- BaMgAg, film with its surfaces parallel to the (001) planes, about 9 Å thick (on the ordered crystal's own axes), with Ca for the outermost Ba: DFT-HSE06 calculated band gap 0.00 eV
- Al2BP2As (I-4m2): HSEsol calculated band gap 1.41 eV
- CdSnBi2 (110) surface (I-42d), 9.5 Å film: DFT-HSE06 calculated band gap 0.39 eV
- TiSiNbGe3 (100) surface (C2), 4.3 Å film: DFT-HSE06 calculated band gap 0.00 eV